DFT results

Task: estimate the r²SCAN+rVV10 with HSE06 band edges result for I41/amd Mo2N(001) on Fm-3m ZrO2(111) (remark: this method failed a lab check: a barrier's change between two metals on one substrate).
Answer: n-type Schottky barrier 1.05 eV and p-type Schottky barrier 3.94 eV

Task: estimate the r2SCAN result for the Hf$_{2}$Au/Ge(110) interface.
Answer: areal energy density of the interface 0.38 J m⁻²